We ran rev-vdW-DF2 on the reaction Ru(CH3C(O)CHC(CH2)O)(acac)2* → Ru(acac)2* + CH3C(O)CHC(CH2)O* on Al/Ru-terminated RuAl(110) (acac: acetylacetonate) (remark: this method puts whole depositions too far uphill) and found that its ΔE of reaction with adsorbates at infinite separation is -0.77 eV.

When the reaction Al(C2H5)3I* → Al(C2H5)3* + I* on Al/Cu-terminated θ-CuAl2(101) is calculated with r²SCAN+rVV10//rev-vdW-DF2 (remark: this method puts whole depositions too far uphill), the ΔE of reaction with adsorbates at infinite separation is -0.59 eV.

We ran optB88-vdW//rev-vdW-DF2 on the reaction SiFI3* → SiI3* + F* on Mo/Si-terminated tetragonal MoSi2(110) (remark: not checked against measurements) and found that its ΔE of reaction with adsorbates at infinite separation is 0.30 eV.

When the etch step *TiCl3 + *Cl → TiCl4(g) (the Ti is an adatom, and takes Cl from the terrace) on Ti(0001) whose terrace holds 0.8 Cl atoms per nm² (1.19 nm² surface cell) is calculated with rev-vdW-DF2//r²SCAN+rVV10 (remark: not checked against measurements; its electronic state is in doubt; r2SCAN+rVV10's magnetism here may be an artefact), the ΔE to the separated products is 5.56 eV, the reaction energy, final state the adsorbed product in its most stable form found is 0.29 eV and the desorption energy of the gas-phase product from its most stable adsorbed configuration found is 5.26 eV.

We ran rev-vdW-DF2 on the elementary step cyclo[CH(SiI2)CHCHCHCH]_ads → Cp_ads + SiI2_ads at the silicon/titanium-terminated Ti5Si3(0001) surface (remark: not checked against measurements; the surface itself rearranges; the program warned about an electronic state) and found that its ΔE of reaction with adsorbates at infinite separation is -1.54 eV.

We ran rev-vdW-DF2//r²SCAN+rVV10 on the reaction O-H* + O-InMe2* → (O)2InMe* + CH4 (later ligand exchange; following O-H* + InMe3 → O-InMe2* + CH4; the grafted In is bonded to one O and one OH of the surface) on Si(100)-2×1 saturated with coadsorbed OH and H (one pair per dimer, all OH on one side of the row) (1.18 nm² supercell) (remark: not checked against measurements) and found that its energy of the separated products relative to the initial state is -0.01 eV, its reaction energy to the adsorbed products, before desorption is -0.18 eV and its energy cost of releasing the product molecule from the surface into the gas phase is 0.16 eV.

We ran optB88-vdW//rev-vdW-DF2 on the reaction HCOOH* → COOH* + H* on Ir(111) precovered with 1.9 acac per nm² (1.61 nm² cell, acac: acetylacetonate) (remark: not checked against measurements) and found that its ΔE of reaction with adsorbates at infinite separation is -0.79 eV.

When the reaction Ru(CH3C(CH2)CC(CH2)CH3)(dmpd)* → Ru(dmpd)* + CH3C(CH2)CC(CH2)CH3* on Ru(10-11) (dmpd: 2,4-dimethylpentadienyl) is calculated with rev-vdW-DF2 (remark: this method puts whole depositions too far uphill; close to its periodic image, so may depend on the cell's size), the ΔE of reaction with adsorbates at infinite separation is -0.66 eV.

When the reaction Co(acac)2* + H* → Co(acac)* + Hacac* on Co/Si-terminated CoSi2(110) (Hacac: acetylacetone (enol), acac: acetylacetonate) is calculated with r²SCAN+rVV10//rev-vdW-DF2 (remark: this method puts whole depositions too far uphill), the ΔE of reaction with adsorbates at infinite separation is -0.93 eV.

When the reaction B-N + CH3OH → B-OCH3 + H-N of one molecule with one B-N bond in a-SiBCN (8 at.% H, Si28B24N54C8H10 supercell) (at a 1.43 Å bond chosen as representative, where the B under attack is bound to 2 N and 1 C and the departing N to 2 B and 1 Si, that N having back bonds at 107° and 120° to the bond) is calculated with PBE0-D3(BJ) on r²SCAN+rVV10 geometries (remark: the same calculation in r2SCAN+rVV10 missed its lab check on reaction energies; the glass is a bond-switching model; other bonds change too; this glass's gap and easiest reactions may be those of defects; the attacked bond doesn't fully break), the net reaction energy E_rxn (reference: molecule in vacuum and empty glass matrix, negative values favorable) is -0.39 eV.

When the etch step *Si + *NH2 + HBr(g) → *Si-Br + NH3(g) (HBr turning NH2 into NH3; once the site has reacted with 2 HBr) on β-Si3N4(0001) surface without terminating groups (1.50 nm² surface cell) is calculated with r²SCAN+rVV10 (remark: not checked against measurements; a ligand bridges two atoms, which the equation doesn't show; the surface is metastable, as it has a lower form), the overall reaction energy (isolated reactants to isolated products) is -0.08 eV.

When SiH4* → SiH3* + H* over Si-terminated tetragonal WSi2(112) in the presence of 4.8 CH3 per nm² (surface cell area 1.24 nm²) is calculated with RPBE//rev-vdW-DF2 (remark: not checked against measurements), the ΔE of reaction with adsorbates at infinite separation is 0.33 eV.